Calculated properties

According to r2SCAN+rVV10, zinc blende ZnO co-doped with 8.33% Li and 8.33% B on the cation sites (zero stress, one Zn40Li4B4O48 special quasirandom structure (SQS)) has a cell volume normalized per cation site of 22.04 Å3.